DFT results

HgZn4S2Se3 in R3m by Stillinger-Weber (force field) → elastic stiffness coefficient c44 25.03 GPa, Poisson's ratio from the Hill-averaged bulk and shear moduli 0.329, isotropic aggregate V_P 4.409 km s⁻¹, aggregate shear-wave velocity V_S 2.226 km s⁻¹, Debye temperature (elastic) 262.8 K
K2CdSnBr6 in R3 by PET-OMAD-S (machine-learned potential) → elastic stiffness coefficient c44 8.92 GPa, Poisson's ratio from the Hill-averaged bulk and shear moduli 0.363, isotropic aggregate V_P 2.929 km s⁻¹, aggregate shear-wave velocity V_S 1.359 km s⁻¹, Debye temperature (elastic) 141.3 K
CeNiSi in P63/mmc by r²SCAN → elastic stiffness coefficient c44 43.32 GPa, Poisson's ratio from the Hill-averaged bulk and shear moduli 0.339, isotropic aggregate V_P 4.895 km s⁻¹, aggregate shear-wave velocity V_S 2.417 km s⁻¹, Debye temperature (elastic) 305.0 K
CoCu4Al2 in I4mm by MACE-MPA-0 (machine-learned potential) → elastic stiffness coefficient c44 13.75 GPa, Poisson's ratio from the Hill-averaged bulk and shear moduli 0.413, isotropic aggregate V_P 4.692 km s⁻¹, aggregate shear-wave velocity V_S 1.802 km s⁻¹, Debye temperature (elastic) 260.3 K
Al5N4P in I-4m2 by MACE-MPA-0 (machine-learned potential) → elastic stiffness coefficient c44 111.2 GPa, Poisson's ratio from the Hill-averaged bulk and shear moduli 0.288, Vickers hardness (empirical model) 12.21 GPa, isotropic aggregate V_P 9.525 km s⁻¹, aggregate shear-wave velocity V_S 5.201 km s⁻¹, Debye temperature (elastic) 747.6 K
TaNb2N3 in R32 by r²SCAN → elastic stiffness coefficient c44 234.6 GPa, Poisson's ratio from the Hill-averaged bulk and shear moduli 0.216, isotropic aggregate V_P 7.948 km s⁻¹, aggregate shear-wave velocity V_S 4.786 km s⁻¹, Debye temperature (elastic) 712.2 K
SrTlO6Br in P312 by HSE → elastic stiffness coefficient c44 31.92 GPa, Poisson's ratio from the Hill-averaged bulk and shear moduli 0.318, isotropic aggregate V_P 4.759 km s⁻¹, aggregate shear-wave velocity V_S 2.460 km s⁻¹, Debye temperature (elastic) 336.0 K
Ta4V5 in I4/mmm, on the lattice of Ta4Nb5 by PET-OMAD-S (machine-learned potential) → elastic stiffness coefficient c44 14.57 GPa, Poisson's ratio from the Hill-averaged bulk and shear moduli 0.408, isotropic aggregate V_P 3.648 km s⁻¹, aggregate shear-wave velocity V_S 1.439 km s⁻¹, Debye temperature (elastic) 186.7 K
HfMoSi3C5 in P3m1 by PET-MAD-S 1.6 (machine-learned potential) → elastic stiffness coefficient c44 66.62 GPa, Poisson's ratio from the Hill-averaged bulk and shear moduli 0.289, isotropic aggregate V_P 7.587 km s⁻¹, aggregate shear-wave velocity V_S 4.133 km s⁻¹, Debye temperature (elastic) 600.6 K
NiMoCl6 in R-3 by r²SCAN → elastic stiffness coefficient c44 33.29 GPa, maximum site-projected spin moment 1.523 Bohr magnetons, Poisson's ratio from the Hill-averaged bulk and shear moduli 0.203, isotropic aggregate V_P 4.605 km s⁻¹, aggregate shear-wave velocity V_S 2.812 km s⁻¹, Debye temperature (elastic) 333.6 K
Mg2NiLi in Fm-3m by LDA → elastic stiffness coefficient c44 52.41 GPa, Poisson's ratio from the Hill-averaged bulk and shear moduli 0.268, isotropic aggregate V_P 6.202 km s⁻¹, aggregate shear-wave velocity V_S 3.492 km s⁻¹, Debye temperature (elastic) 470.3 K
TiNbMo2O6 in R3 by PET-OMat-S (machine-learned potential) (remark: doubtful: it relaxed to a cell whose proportions differ from the given one's by over 8%) → elastic stiffness coefficient c44 108.9 GPa, Poisson's ratio from the Hill-averaged bulk and shear moduli 0.413, isotropic aggregate V_P 6.296 km s⁻¹, aggregate shear-wave velocity V_S 2.425 km s⁻¹, Debye temperature (elastic) 359.8 K